Computed values

Q: What does BEEF-vdW give for a 2D form of vanadium oxydifluoride (space group Imm2, orthorhombic) (2 ML)?
A: The computed band gap is 1.0 eV.

Task: estimate the r2SCAN result for neutral V_Pt (next to 2 Ge and 10 Pt) in Ge1 Pt5 (space group C2/m, monoclinic) (periodic cell with 36 atoms).
Answer: density of states within about 0.4 eV of the Fermi level 0.730 states/eV per atom

Q: What does r²SCAN+D3(BJ)-ATM give for a 2D form of Br1 Rh1 Te1 (space group C2/m, monoclinic) (3 ML)?
A: The cleavage energy is 0.3 J/m².

Task: estimate the SCAN+rVV10 result for Zn_Al (next to 4 Co and 4 Ti) in Al4 Co2 Ta1 Ti1 (space group P4mm, tetragonal) (doped with 6.25% zinc).
Answer: density of states within about 0.4 eV of the Fermi level 0.639 states/eV per atom

Task: estimate the EAM (force field) result for a (100)-oriented Pd3 Pt4 surface (space group Immm, orthorhombic) (thickness t = 6.9 Å).
Answer: surface energy 2.2 J/m²

Q: What does MS1 give for C1 In4 S2 Si1 (space group I-42m, tetragonal)?
A: The hole mass (harmonic mean over directions) is 0.775 m_e and the energy of mixing from In2CS and In2SiS in the P-4m2 structure is -1.208 meV/atom.

Task: estimate the PBEsol+DMFT result for Ge1 Ru2 Si1 Zr1 (space group I4mm, tetragonal).
Answer: largest lasting moment of a d shell in the paramagnet 0.047 μB, largest instantaneous moment of a d shell 1.431 μB and mass enhancement of the quasiparticles 1.075

Q: What does HSE06 give for Lu_Y in Al9 Ca1 Y2 (space group R-3m, rhombohedral) (1-in-8 replacement)?
A: The density of states within about 0.4 eV of the Fermi level is 0.366 states/eV per atom.

Q: What does PBEsol give for Rh1 Sc2 Zn1 (space group P4/mmm, tetragonal) (remark: without LO-TO splitting)?
A: The highest zone-center phonon frequency is 267 cm⁻¹.

Q: What does PET-MAD-S 1.6 (machine-learned potential) give for ordered Cs1.5K0.5S (space group P-4m2, tetragonal)?
A: The volume is 43 Å³ per atom.

Q: What does SevenNet-0 (machine-learned potential) give for a neutral Sr vacancy in Sr2AlBiO6 (space group I4/m) (30-atom cell, from the pure elements)?
A: The formation energy is 7.9 eV.

Task: estimate the SOGGA result for Fe1 Nb2 S6 (space group C2/m, monoclinic).
Answer: density of states within about 0.2 eV of the Fermi level 0.379 states/eV per atom, spin polarisation near the Fermi level -57.09 % and largest spin moment on one atom 2.213 μB

Task: estimate the PBEsol result for Mo_Al in Zr3AlC2 MAX phase (1-in-6 replacement).
Answer: substitution energy 2.2 eV

Task: estimate the PBEsol result for N1 V2 Zn1 (space group R-3m, rhombohedral).
Answer: density of states within about 0.4 eV of the Fermi level 0.672 states/eV per atom

Q: What does PET-MAD-S 1.6 (machine-learned potential) give for Lu_V (12-fold site) in Se4 V5 (space group I4/m, tetragonal) (1-in-15 replacement)?
A: The substitution energy is 0.9 eV.

Task: estimate the r²SCAN+rVV10 result for Au_Ir (site 1 of 2) in Al2 Co1 Hf2 Ir2 Ni1 (space group P-4m2, tetragonal) (1-in-8 replacement) (remark: doubtful).
Answer: density of states within about 0.4 eV of the Fermi level 0.368 states/eV per atom, spin polarisation near the Fermi level 29.90 %, net spin moment of the cell 5.859 μB and largest spin moment on one atom 1.528 μB

Q: What does HISS give for a (110)-oriented Fe1 Pd1 Pt4 surface (space group P4/mmm, tetragonal) (thickness t = 3.9 Å)?
A: The work function is 5.3 eV.

Q: What does PBEsol+DMFT give for a (100)-oriented O4 V1 W1 surface (space group Pmn21, orthorhombic) (thickness t = 7.0 Å)?
A: The largest lasting moment of a d shell in the paramagnet is 2.779 μB and the largest instantaneous moment of a d shell is 2.926 μB.

Task: estimate the HSE06 result for a (110)-oriented As1 Ga1 In1 Sb1 surface (space group P2221, orthorhombic) (thickness t = 17.3 Å) (remark: doubtful: it includes the strain energy of another functional's geometry).
Answer: surface energy 0.5 J/m²

Q: What does AM05 give for Cu1 Rh1 Si2 Zr1 (space group F222, orthorhombic)?
A: The computed band gap is 0.0 eV.

Task: estimate the r²SCAN+rVV10 result for the (101) surface of NaTlO2 (space group I41/amd) (12.8 Å film).
Answer: ionization potential 4.9 eV

Q: What does PBEsol give for B1 Ga3 In1 N1 P4 (space group Cm, monoclinic)?
A: The energy of mixing from Ga4BNP4 and In4BNP4 in the Cm structure is 15.27 meV/atom.

Q: What does r2SCAN give for the (110) surface of Nb5W4Mo (space group P4/mmm) (4.5 Å film) (remark: doubtful)?
A: The density of states within about 0.2 eV of the Fermi level is 1.457 states/eV per atom.

Task: estimate the HSE06 result for a (100)-oriented ordered HgS0.4Te0.6 surface (space group I-4m2, tetragonal) (thickness t = 4.4 Å) (remark: doubtful: the cells may differ in a second way, such as a distortion that only some of them made, so their differences needn't come from the stated change).
Answer: computed band gap 1.6 eV

Q: What does HSE06 give for the (110) surface of TiTa2NbC4 (space group P4/mmm) (11.0 Å film) (remark: doubtful: it includes the strain energy of another functional's geometry)?
A: The surface energy is 1.8 J/m².

Q: What does r2SCAN give for Fe3 Ni3 Pd1 Pt1 (space group P4mm, tetragonal)?
A: The density of states within about 0.4 eV of the Fermi level is 0.729 states/eV per atom, the spin polarisation near the Fermi level is -61.86 % and the largest spin moment on one atom is 3.265 μB.

Q: What does r2SCAN give for a (110)-oriented Br4 K2 Sn1 surface (space group C2/m, monoclinic) (thickness t = 8.1 Å)?
A: The surface energy is 0.1 J/m².

Q: What does PBEsol give for neutral As_i in Al2 As3 Ga3 Sb2 (space group Imm2, orthorhombic) (30-atom supercell, elemental reference states)?
A: The formation energy is 2.4 eV.

Task: estimate the MN15-L result for C1 Ga1 Zr2 (space group R-3m, rhombohedral).
Answer: density of states within about 0.4 eV of the Fermi level 0.363 states/eV per atom

Q: What does r2SCAN give for the (110) surface of Ag2ClBr (space group I-42d) (8.5 Å film)?
A: The computed band gap is 2.0 eV.

Task: estimate the LDA result for the (110) surface of BaYPt2 (space group P4/mmm) (7.5 Å film).
Answer: work function 2.9 eV

Q: What does BEEF-vdW give for a (010)-oriented Pb4 S3 Se2 Sn1 surface (space group Cm, monoclinic) (thickness t = 8.4 Å)?
A: The ionization potential is 4.8 eV.